Relaxed structures from a DFT study of a Ga vacancy near the interface of SiO2 on GaN(1-100)

They can include metastable forms and reference structures, such as a clean host or a free molecule. Learned potentials proposed many of the starting structures, and made any amorphous part.

A periodic cell (Ga79H4N80O70Si35, charge +2, net moment 1 μB), relaxed in r2SCAN:
268
Lattice="12.7344 0 0 0 10.3688 0 -0.7418 0.9081 25.2844" pbc="T T T"
N 10.946 4.7 0.434
N 1.487 4.806 0.602
N 4.631 4.877 0.631
Ga 1.423 8.075 0.611
N 1.465 10.09 0.634
Ga 10.949 2.785 0.741
Ga 1.562 2.885 0.655
N 7.765 4.611 0.727
Ga 10.97 7.922 0.67
Ga 7.78 8.034 0.676
N 10.917 9.889 0.723
Ga 4.705 2.932 0.783
Ga 4.604 8.098 0.783
N 4.668 10.05 0.817
N 7.748 10.007 0.918
Ga 7.822 2.724 1.061
Ga 12.549 5.4 1.373
Ga 12.559 0.261 1.574
N 3.076 2.264 1.64
Ga 9.376 5.362 1.558
Ga 3.041 5.552 1.563
N 9.375 7.305 1.637
N 12.588 7.336 1.619
Ga 3.035 0.31 1.674
Ga 6.223 5.457 1.652
N 6.204 7.398 1.676
N 2.961 7.482 1.663
Ga 9.383 0.189 1.763
Ga 6.188 0.278 1.843
N 9.513 2.136 1.864
N 6.167 2.216 1.856
N -0.022 2.394 1.875
N 0.179 3.001 3.167
N -0.045 4.435 3.249
Ga 3.033 2.924 3.419
N 9.396 4.708 3.432
N 3.022 4.853 3.395
Ga 12.525 7.998 3.434
N 12.457 10 3.411
N 6.178 4.811 3.492
Ga 9.358 7.935 3.477
Ga 6.175 8.008 3.519
Ga 2.949 8.058 3.495
N 2.924 10.04 3.491
Ga 6.159 2.864 3.624
N 9.33 9.9 3.558
N 6.131 9.955 3.61
Ga 9.476 2.733 3.699
N 1.152 2.404 4.068
Ga 1.287 0.286 4.317
Ga 1.432 5.413 4.337
Ga 10.886 0.237 4.433
N 4.501 2.218 4.441
Ga 10.936 5.339 4.373
Ga 7.787 5.399 4.407
Ga 4.587 5.476 4.404
N 7.773 7.345 4.421
N 10.988 7.289 4.376
N 1.354 7.363 4.383
N 4.542 7.416 4.411
Ga 7.737 0.214 4.482
Ga 4.523 0.259 4.459
N 7.761 2.17 4.474
N 1.33 10.014 6.149
Ga 10.829 2.76 6.16
Ga 1.261 2.894 6.175
N 10.931 4.727 6.184
N 1.348 4.813 6.164
N 4.541 4.807 6.222
N 7.746 4.766 6.235
Ga 1.354 8.027 6.231
Ga 10.939 7.976 6.238
N 10.912 9.942 6.23
Ga 7.715 2.814 6.3
Ga 4.51 2.858 6.266
Ga 4.535 8.03 6.268
Ga 7.741 7.991 6.27
N 7.723 9.939 6.287
N 4.512 9.978 6.261
N 2.857 2.21 7.052
N 12.445 2.179 7.058
Ga 12.498 5.425 7.146
Ga 2.944 5.45 7.138
N 9.356 7.346 7.148
Ga 2.909 10.619 7.142
N 6.101 2.189 7.158
N 9.302 2.164 7.194
Ga 6.147 5.424 7.162
Ga 9.332 5.395 7.166
N -0.209 7.377 7.183
N 2.928 7.4 7.176
N 6.127 7.371 7.161
Ga 6.113 10.599 7.175
Ga 9.314 10.579 7.186
Ga 12.497 10.592 7.151
Ga 2.907 2.835 8.935
N 2.926 4.789 8.944
Ga 6.125 2.832 8.999
Ga 9.307 2.82 9.037
Ga 12.458 2.827 8.95
N -0.247 4.78 8.962
N 6.144 4.782 8.985
N 9.332 4.768 8.991
Ga 6.117 8.006 9.015
Ga 9.349 7.995 8.998
N 9.323 9.948 8.995
N -0.234 9.958 8.966
N 2.916 9.974 8.959
N 6.111 9.955 8.981
Ga -0.201 8.009 9.062
Ga 2.928 8.026 9.055
N 1.32 2.171 9.817
N 4.508 2.177 9.831
N 7.702 2.196 9.944
N 10.906 2.184 9.921
Ga 1.344 5.448 9.903
Ga 4.53 5.432 9.876
Ga 7.742 5.392 9.946
N 7.74 7.342 9.852
N 10.935 7.352 9.941
Ga 1.347 10.574 9.932
Ga 4.511 10.585 9.904
Ga 7.703 10.608 9.885
Ga 10.917 10.592 9.914
Ga 10.907 5.4 9.955
N 4.518 7.382 9.966
N 1.376 7.392 10.062
Ga 1.34 2.857 11.621
Ga 7.75 8.017 11.649
Ga 4.514 2.831 11.653
N 1.333 4.819 11.698
N 4.532 4.787 11.667
N 1.355 9.922 11.744
N 4.497 9.945 11.713
N 10.923 9.938 11.717
N 7.693 9.961 11.671
Ga 7.68 2.82 11.821
Ga 10.916 2.835 11.778
N 7.762 4.76 11.793
N 10.883 4.781 11.792
Ga 10.937 7.989 11.779
Ga 4.544 8.011 11.85
Ga 1.389 8.003 12.028
N 2.912 2.209 12.498
N -0.194 2.133 12.602
N 9.311 2.132 12.632
N 6.222 7.316 12.598
N 9.3 7.405 12.644
Ga 9.298 10.566 12.596
N 6.055 2.122 12.704
Ga -0.237 5.359 12.749
Ga 2.954 5.401 12.652
Ga 6.117 5.362 12.655
Ga -0.23 10.535 12.694
Ga 6.102 10.53 12.663
Ga 2.929 10.601 12.717
Ga 9.319 5.426 12.818
N -0.265 7.311 12.903
N 3.071 7.356 13.102
H 9.344 2.406 13.617
O 2.855 4.431 14.145
Si 0.008 2.749 14.243
Si 2.863 2.844 14.152
O -0.204 4.332 14.243
O 5.966 4.384 14.175
O 6.061 9.518 14.179
O 9.138 9.759 14.188
H 2.853 10.249 14.189
Si 5.731 2.812 14.324
Si 6.346 7.947 14.253
Si 9.196 8.163 14.259
O -0.248 9.604 14.263
Si 12.132 8.064 14.521
O 9.467 5.026 14.587
O 1.479 2.274 14.766
O 4.243 2.325 14.798
O 5.185 7.051 14.932
Si 3.61 7.466 14.903
O 7.805 7.578 14.881
O 10.586 7.737 14.939
O 11.616 1.931 15.059
O 6.65 2.118 15.421
O 3.675 8.903 15.692
O 0.158 7.375 15.755
O 2.834 6.427 15.857
Si 9.348 4.712 16.166
O 7.896 4.099 16.479
Si 11.362 2.309 16.612
O 10.402 3.577 16.63
Si 7.252 2.677 16.812
O 8.219 1.453 17.166
O 0.044 2.71 17.267
O 9.547 5.894 17.253
Si 3.892 9.156 17.301
O 10.762 1.053 17.427
Si 0.089 7.58 17.379
Si 2.773 6.404 17.493
O 0.396 9.156 17.581
O 2.793 10.29 17.674
O 1.23 6.578 17.946
O 6.272 2.959 18.05
O 3.619 7.7 17.98
O 5.29 9.619 18.008
Si 9.349 1.079 18.216
O 3.407 5.086 18.176
O 11.462 7.282 18.173
Si 1.429 9.983 18.493
Si 10.101 6.539 18.622
Si 0.425 2.498 18.822
O 9.065 10.026 18.852
O 0.796 0.956 19.086
O 1.633 3.456 19.166
O 8.952 7.514 19.199
O 9.388 2.239 19.353
O 4.147 2.799 19.405
Si 3.098 4.015 19.361
Si 5.736 2.565 19.511
Si 5.64 9.856 19.601
O 1.82 9.001 19.697
O 6.061 1.028 19.839
O 11.929 2.93 19.759
O 10.437 5.576 19.915
Si 8.562 8.909 19.884
O 6.946 8.994 20.074
Si 10.58 2.397 20.438
O 4.317 9.576 20.523
O 6.396 3.439 20.723
O 3.149 4.676 20.831
Si 2.924 8.79 20.833
O 3.307 7.245 20.934
O 10.878 0.931 21.023
O 8.179 5.351 21.19
O 5.5 5.854 21.232
Si 9.778 5.078 21.311
O 9.417 9.109 21.28
O 10.087 3.497 21.516
Si 6.699 4.8 21.531
Si 3.899 5.899 21.521
O 12.071 9.004 21.804
Si 10.717 9.92 21.832
O 2.093 9.188 22.163
O 10.39 5.771 22.697
Si 0.609 9.319 22.787
O 3.533 5.81 23.119
O 0.344 10.909 23.124
O 6.697 4.669 23.168
O 10.593 10.418 23.38
O 2.651 0.98 23.885
O 5.512 11.165 23.907
O 8.321 11.162 23.877
O 8.313 6.582 23.979
Si 9.917 6.458 24.08
O 5.698 6.841 24.172
O 0.577 8.472 24.173
Si 1.1 1.331 24.268
Si 6.936 5.825 24.256
Si 9.863 1.065 24.357
O 0.722 2.885 24.397
Si 4.099 6.655 24.352
O 10.496 7.903 24.403
Si 4.086 1.363 24.493
O 4.151 2.958 24.526
O 3.526 8.133 24.513
H 7.139 8.774 24.451
Si 6.945 1.249 24.576
O 10.344 2.6 24.568
O 7.094 2.815 24.761
H 0.786 6.05 24.918

A periodic cell (Ga79H4N80O70Si35, charge +2, net moment 1 μB), relaxed in r2SCAN:
268
Lattice="12.7344 0 0 0 10.3688 0 -0.7418 0.9081 25.2844" pbc="T T T"
N 10.864 4.574 0.293
Ga 10.995 2.629 0.51
N 1.397 4.725 0.524
Ga 12.478 5.699 0.606
Ga 10.931 7.987 0.644
Ga 1.445 8.127 0.594
N 10.848 9.911 0.622
N 1.472 10.089 0.569
Ga 1.254 2.737 0.685
N 7.739 4.637 0.687
N 4.548 4.869 0.652
Ga 7.732 8.037 0.68
Ga 4.558 2.917 0.817
Ga 4.561 8.084 0.809
N 4.612 10.045 0.828
Ga 7.762 2.728 0.947
N 7.709 10.01 0.899
Ga 12.524 0.333 1.415
Ga 9.38 5.357 1.52
N 12.571 7.389 1.53
Ga 6.174 5.448 1.648
Ga 2.924 5.509 1.586
N 9.371 7.316 1.588
Ga 9.356 0.22 1.718
Ga 2.978 0.311 1.692
N 9.499 2.159 1.709
N 2.884 2.262 1.688
N 6.169 7.394 1.685
N 2.915 7.455 1.68
Ga 6.151 0.295 1.83
N 6.117 2.238 1.827
N 12.54 9.984 3.284
N 2.95 4.839 3.43
N 9.393 4.792 3.401
Ga 12.551 7.974 3.378
Ga 2.893 2.91 3.483
Ga 9.488 2.864 3.483
N 6.166 4.822 3.491
Ga 2.932 8.044 3.515
Ga 6.171 8.031 3.523
Ga 9.388 7.972 3.455
N 2.928 10.033 3.509
N 9.407 9.961 3.526
Ga 6.163 2.875 3.606
N 6.157 9.988 3.607
N 12.537 4.304 3.79
N 12.539 2.957 3.969
Ga 7.799 0.25 4.45
Ga 11.047 0.239 4.353
Ga 1.287 0.273 4.354
N 4.479 2.239 4.433
N 7.868 2.218 4.414
N 1.075 2.328 4.417
N 11.27 2.312 4.425
Ga 1.391 5.381 4.439
Ga 7.785 5.444 4.388
Ga 10.944 5.362 4.418
Ga 4.558 5.471 4.402
N 1.338 7.342 4.403
N 11.002 7.32 4.36
N 4.542 7.419 4.413
N 7.791 7.392 4.398
Ga 4.532 0.275 4.459
N 4.562 4.822 6.23
N 7.778 4.809 6.221
Ga 10.974 8.02 6.227
N 1.36 10.006 6.184
N 10.976 9.994 6.185
Ga 1.348 2.884 6.346
Ga 4.552 2.87 6.271
Ga 7.79 2.857 6.262
Ga 10.974 2.88 6.348
N 1.388 4.816 6.282
N 10.935 4.812 6.271
Ga 1.371 8.033 6.255
Ga 4.557 8.043 6.271
Ga 7.77 8.033 6.256
N 4.55 9.993 6.263
N 7.772 9.984 6.261
N 2.955 2.206 7.141
N 6.173 2.218 7.13
N 9.38 7.403 7.145
Ga 6.16 0.258 7.16
N -0.209 2.201 7.226
N 9.373 2.202 7.17
Ga 6.175 5.447 7.154
Ga -0.21 5.466 7.21
Ga 2.985 5.468 7.188
Ga 9.345 5.454 7.194
N -0.193 7.411 7.21
N 2.959 7.417 7.196
N 6.161 7.398 7.153
Ga -0.199 10.614 7.186
Ga 2.953 10.618 7.166
Ga 9.376 10.612 7.156
Ga 2.971 2.85 8.995
Ga 9.347 2.847 9.044
Ga 6.173 2.854 8.988
N -0.215 4.808 9.024
N 2.968 4.806 8.993
N 6.176 4.806 8.98
N 9.354 4.796 9.01
Ga 6.15 8.03 9.011
Ga 9.38 8.034 8.998
N -0.199 9.978 9.001
N 2.956 9.986 8.986
N 6.152 9.981 8.972
N 9.367 9.988 8.979
Ga -0.22 2.854 9.057
Ga -0.172 8.033 9.088
Ga 2.961 8.043 9.076
N 1.385 2.187 9.881
N 4.578 2.194 9.859
N 7.743 2.218 9.941
Ga 7.766 5.418 9.95
Ga 1.382 5.469 9.942
Ga 4.574 5.453 9.897
N 7.772 7.371 9.853
Ga 4.558 10.602 9.915
Ga 7.744 10.632 9.879
Ga 10.949 10.62 9.932
N 10.929 2.21 9.966
Ga 10.929 5.426 9.983
N 4.559 7.403 9.978
N 10.956 7.379 9.956
Ga 1.387 10.591 9.961
N 1.409 7.413 10.087
Ga 1.388 2.877 11.669
Ga 4.56 2.85 11.675
N 1.366 4.838 11.738
N 4.568 4.807 11.688
Ga 7.776 8.039 11.653
N 4.534 9.964 11.726
N 7.728 9.984 11.671
N 10.951 9.959 11.736
Ga 7.713 2.839 11.821
Ga 10.94 2.856 11.816
N 7.783 4.78 11.791
N 10.909 4.802 11.819
Ga 10.96 8.01 11.792
N 1.39 9.939 11.774
Ga 4.577 8.03 11.862
Ga 1.42 8.021 12.048
N 2.962 2.229 12.533
N -0.157 2.153 12.627
N 6.254 7.337 12.612
Ga 9.326 10.588 12.611
N 6.094 2.141 12.719
N 9.332 2.152 12.655
Ga 2.992 5.418 12.674
Ga 6.152 5.382 12.671
N 9.321 7.421 12.654
Ga 6.139 10.549 12.673
Ga -0.2 10.553 12.715
Ga 2.97 10.619 12.738
Ga -0.211 5.374 12.776
Ga 9.334 5.441 12.815
N -0.24 7.326 12.914
N 3.101 7.371 13.121
H 9.343 2.432 13.639
Si 2.907 2.866 14.183
O 6.006 4.405 14.192
O 2.897 4.453 14.171
O 6.092 9.537 14.191
O 9.164 9.773 14.2
H 2.903 10.271 14.21
Si 0.043 2.763 14.267
Si 5.769 2.833 14.335
O -0.194 4.343 14.274
Si 6.373 7.965 14.266
Si 9.218 8.177 14.268
O -0.225 9.614 14.282
Si 12.153 8.073 14.527
O 9.404 4.964 14.566
O 1.517 2.304 14.799
O 4.286 2.352 14.832
O 5.213 7.07 14.949
Si 3.634 7.47 14.917
O 7.83 7.594 14.897
O 10.607 7.738 14.943
O 11.661 1.911 15.061
O 6.692 2.129 15.42
O 3.686 8.907 15.707
O 0.175 7.372 15.758
O 2.861 6.432 15.879
Si 9.318 4.671 16.145
Si 11.344 2.27 16.601
O 10.337 3.499 16.589
O 7.871 4.105 16.564
Si 7.246 2.658 16.84
O 8.202 1.416 17.166
O 9.607 5.881 17.17
O -0.015 2.724 17.302
Si 3.891 9.159 17.313
O 10.756 0.992 17.391
Si 0.092 7.582 17.378
Si 2.777 6.407 17.513
O 0.394 9.161 17.574
O 2.793 10.293 17.684
O 1.23 6.583 17.955
O 3.617 7.708 18.002
O 5.286 9.624 18.02
O 6.249 2.896 18.074
Si 9.347 1.023 18.186
O 3.399 5.091 18.213
O 11.46 7.293 18.173
Si 1.424 9.985 18.49
Si 10.097 6.521 18.558
Si 0.395 2.494 18.845
O 9.063 9.97 18.822
O 0.791 0.956 19.084
O 8.904 7.459 19.111
O 1.591 3.476 19.164
O 9.394 2.175 19.325
O 4.098 2.762 19.388
Si 3.068 3.997 19.371
Si 5.686 2.527 19.53
Si 5.621 9.825 19.619
O 1.796 9.005 19.699
O 11.917 2.873 19.827
O 10.402 5.533 19.839
Si 8.541 8.843 19.829
O 6.013 0.998 19.898
O 6.935 8.959 20.059
Si 10.54 2.346 20.449
O 4.306 9.5 20.537
O 6.315 3.425 20.744
Si 2.891 8.749 20.831
O 3.126 4.612 20.863
O 3.217 7.187 20.912
O 10.797 0.895 21.094
O 8.103 5.346 21.069
Si 9.692 5.044 21.207
O 9.419 8.991 21.215
O 5.433 5.848 21.27
O 9.989 3.475 21.462
Si 6.647 4.8 21.512
Si 3.828 5.868 21.541
O 12.06 8.95 21.778
Si 10.682 9.826 21.803
O 2.066 9.145 22.167
O 10.276 5.754 22.596
Si 0.582 9.285 22.779
O 3.437 5.806 23.136
O 0.288 10.873 23.114
O 6.755 4.715 23.152
O 10.479 10.203 23.38
O 2.635 0.929 23.817
O 8.201 11.051 23.789
O 8.248 6.724 23.935
O 5.43 11.126 23.896
Si 9.811 6.362 24
Si 9.747 0.976 24.23
Si 1.101 1.324 24.209
Si 6.895 5.892 24.232
O 5.608 6.833 24.151
O 0.535 8.44 24.172
O 10.155 2.531 24.262
O 0.789 2.889 24.332
Si 4.013 6.645 24.372
Si 6.872 1.204 24.534
Si 4.026 1.341 24.497
O 10.653 7.671 24.497
O 3.459 8.129 24.535
H 7.019 8.77 24.455
O 4.063 2.936 24.568
O 7.014 2.774 24.672
H 0.959 5.737 24.831

A periodic cell (Ga79H4N80O70Si35, charge +2, net moment 1 μB), relaxed in r2SCAN:
268
Lattice="12.7344 0 0 0 10.3688 0 -0.7418 0.9081 25.2844" pbc="T T T"
Ga 10.436 2.712 0.203
N 10.773 4.57 0.19
N 1.48 4.903 0.438
N 7.713 4.647 0.645
Ga 10.886 7.924 0.639
Ga 1.492 8.079 0.559
N 10.813 9.867 0.64
N 1.452 10.092 0.622
Ga 1.564 3.005 0.672
N 4.576 4.899 0.654
Ga 7.716 8.054 0.661
Ga 4.621 2.956 0.837
Ga 12.448 5.642 0.756
Ga 4.579 8.117 0.784
N 4.61 10.075 0.791
Ga 7.676 2.74 0.946
N 7.688 10.027 0.861
Ga 9.328 5.349 1.516
N 12.577 7.454 1.534
Ga 12.508 10.161 1.534
Ga 6.185 5.477 1.65
Ga 2.992 5.572 1.606
N 9.337 7.292 1.578
Ga 9.313 0.21 1.741
Ga 2.996 0.33 1.715
N 9.407 2.15 1.682
N 2.988 2.291 1.682
N 6.17 7.415 1.673
N 2.947 7.49 1.675
Ga 6.143 0.279 1.835
N 6.108 2.222 1.833
N -0.003 3.361 2.457
N 12.427 4.471 2.646
N 2.99 4.827 3.408
N 9.374 4.752 3.367
Ga 12.56 7.932 3.449
N 12.539 9.918 3.395
Ga 9.453 2.784 3.534
N 6.184 4.809 3.464
Ga 6.182 8.021 3.534
Ga 9.363 7.96 3.455
Ga 2.984 8.082 3.515
N 9.366 9.897 3.504
N 2.982 10.008 3.492
Ga 2.96 2.844 3.563
Ga 6.18 2.854 3.628
N 6.162 9.961 3.596
Ga 1.365 0.325 4.393
Ga 10.967 0.267 4.405
N 1.468 2.191 4.439
N 4.581 2.22 4.45
N 7.794 2.187 4.416
Ga 7.778 5.412 4.397
Ga 10.82 5.391 4.441
Ga 4.617 5.451 4.414
N 10.983 7.3 4.362
N 1.395 7.37 4.42
N 4.562 7.392 4.417
N 7.788 7.353 4.403
Ga 7.793 0.232 4.461
Ga 4.558 0.271 4.476
N 10.9 2.128 4.459
Ga 1.661 5.506 4.561
Ga 1.374 2.781 6.214
Ga 10.969 2.761 6.215
N 10.969 4.747 6.209
N 1.394 4.766 6.246
N 4.579 4.788 6.228
N 7.79 4.764 6.215
N 10.973 9.92 6.219
N 1.383 9.961 6.211
Ga 4.569 2.822 6.292
Ga 7.805 2.799 6.272
Ga 1.389 8.036 6.305
Ga 4.571 8.019 6.287
Ga 7.783 8 6.268
Ga 10.98 7.991 6.26
N 7.78 9.947 6.266
N 4.562 9.963 6.27
N 9.386 7.342 7.148
N -0.196 2.168 7.174
N 2.981 2.188 7.178
N 6.189 2.184 7.159
N 9.371 2.172 7.208
Ga -0.201 5.408 7.185
Ga 3.008 5.42 7.209
Ga 6.193 5.41 7.163
Ga 9.365 5.392 7.184
N -0.179 7.353 7.206
N 2.978 7.369 7.204
N 6.173 7.361 7.159
Ga -0.192 10.587 7.175
Ga 2.964 10.609 7.18
Ga 6.173 10.597 7.175
Ga 9.388 10.59 7.169
Ga -0.208 2.805 9.001
Ga 2.981 2.808 9.001
Ga 6.187 2.814 9.006
Ga 9.36 2.803 9.044
N -0.203 4.766 9.001
N 2.977 4.77 9.001
N 6.186 4.771 8.985
N 9.372 4.757 9.002
Ga 6.162 7.998 9.019
Ga 9.389 7.994 9
N -0.187 9.94 8.998
N 6.162 9.945 8.984
N 9.371 9.944 8.99
N 2.972 9.95 8.996
Ga -0.163 7.997 9.084
Ga 2.976 8.011 9.085
N 1.386 2.153 9.879
N 4.59 2.162 9.881
Ga 1.384 5.432 9.935
Ga 4.586 5.42 9.903
Ga 7.782 5.382 9.944
N 7.782 7.334 9.859
Ga 4.569 10.572 9.925
Ga 7.756 10.6 9.888
Ga 10.961 10.585 9.926
N 7.755 2.185 9.963
N 10.951 2.174 9.957
Ga 10.947 5.385 9.97
N 10.968 7.339 9.952
N 4.572 7.369 9.986
Ga 1.395 10.559 9.957
N 1.419 7.376 10.085
Ga 1.391 2.841 11.661
Ga 4.568 2.818 11.685
N 1.373 4.805 11.734
N 4.578 4.777 11.693
Ga 7.786 8.009 11.654
N 4.546 9.934 11.738
N 10.962 9.926 11.734
N 7.737 9.952 11.681
Ga 7.726 2.806 11.829
Ga 10.957 2.819 11.801
N 7.791 4.748 11.787
N 10.921 4.767 11.81
Ga 10.97 7.979 11.783
N 1.401 9.908 11.773
Ga 4.59 8.002 11.867
Ga 1.429 7.99 12.04
N 2.965 2.201 12.541
N -0.147 2.121 12.635
N 6.265 7.308 12.619
Ga 9.34 10.557 12.611
N 6.105 2.113 12.732
N 9.35 2.121 12.657
Ga 2.998 5.388 12.67
Ga 6.164 5.354 12.668
N 9.333 7.39 12.651
Ga -0.189 10.522 12.71
Ga 6.15 10.52 12.682
Ga 2.976 10.591 12.74
Ga -0.203 5.342 12.768
Ga 9.344 5.41 12.796
N -0.229 7.295 12.907
N 3.112 7.342 13.123
H 9.371 2.405 13.639
Si 2.911 2.842 14.187
O 2.9 4.429 14.172
O 6.009 4.386 14.195
O 6.107 9.511 14.203
O 9.184 9.74 14.203
H 2.901 10.248 14.214
Si 0.052 2.739 14.269
Si 5.774 2.813 14.337
O -0.194 4.319 14.273
Si 6.387 7.939 14.271
Si 9.233 8.144 14.265
O -0.22 9.585 14.28
Si 12.164 8.042 14.514
O 9.371 4.934 14.551
O 1.524 2.288 14.816
O 4.292 2.331 14.839
Si 3.643 7.446 14.91
O 7.845 7.566 14.9
O 10.622 7.699 14.94
O 5.223 7.052 14.96
O 11.677 1.891 15.077
O 6.702 2.128 15.434
O 0.195 7.345 15.745
O 3.683 8.882 15.709
O 2.873 6.41 15.878
Si 9.295 4.663 16.129
Si 11.318 2.261 16.601
O 10.305 3.483 16.57
O 7.852 4.12 16.595
Si 7.205 2.681 16.86
O 9.609 5.886 17.133
O 8.125 1.433 17.259
Si 3.902 9.136 17.309
O 10.703 0.981 17.366
O -0.075 2.72 17.36
Si 0.109 7.562 17.358
Si 2.788 6.39 17.507
O 0.417 9.139 17.56
O 2.812 10.276 17.699
O 1.241 6.565 17.953
O 3.632 7.686 18.009
O 5.304 9.608 18.003
O 6.16 2.948 18.054
O 11.469 7.291 18.148
Si 9.329 1.058 18.21
O 3.403 5.07 18.21
Si 10.095 6.536 18.513
Si 1.435 9.958 18.489
Si 0.383 2.462 18.88
O 9.081 10.025 18.9
O 0.779 0.918 19.09
O 8.911 7.492 19.061
O 1.6 3.429 19.154
O 9.436 2.24 19.316
Si 3.046 4.015 19.392
Si 5.688 2.552 19.536
O 4.099 2.807 19.52
Si 5.642 9.846 19.592
O 1.813 8.972 19.697
O 10.386 5.548 19.799
Si 8.547 8.847 19.832
O 6.047 1.019 19.852
O 11.958 2.832 19.934
O 6.941 8.967 20.061
Si 10.527 2.382 20.491
O 4.32 9.565 20.513
O 6.381 3.422 20.739
O 3.004 4.719 20.847
Si 2.91 8.834 20.849
O 8.081 5.413 21.04
O 3.244 7.293 21.077
O 10.671 0.941 21.193
Si 9.67 5.1 21.171
O 9.436 8.944 21.223
O 5.387 5.808 21.259
O 9.963 3.537 21.473
Si 6.646 4.817 21.493
Si 3.791 5.894 21.571
O -0.636 9.051 21.732
Si 10.665 9.826 21.805
O 2.087 9.375 22.141
O 10.259 5.835 22.544
Si 0.596 9.413 22.752
O 6.778 4.741 23.134
O 3.423 5.771 23.171
O 0.227 10.974 23.156
O 10.477 10.115 23.41
O 8.21 11.042 23.777
O 2.552 1.141 23.884
O 8.228 6.796 23.894
O 5.423 11.223 23.866
Si 9.794 6.426 23.955
O 5.596 6.865 24.098
O 0.573 8.522 24.112
Si 9.758 0.905 24.235
Si 6.89 5.938 24.197
Si 0.997 1.401 24.294
O 10.242 2.451 24.255
Si 4.013 6.658 24.368
H 6.998 8.795 24.434
Si 6.884 1.236 24.51
Si 4.016 1.429 24.494
O 0.522 2.931 24.49
O 10.674 7.67 24.521
O 3.445 8.14 24.522
O 4.144 3.022 24.559
O 7.167 2.803 24.651
H 1.002 6.034 24.757
